| Crystal | Space group | System | Method | Mean atomic volume [Å³/atom] |
|---|---|---|---|---|
| Pb4Hg2Se4TeS | #8 | - | PET-MAD-S 1.6 (machine-learned potential) | 34.2 |
| Cd6Zn2SSe7 | #156 | biaxially strained by +1.5% in the (0001) plane | BEEF-vdW | 29.0 |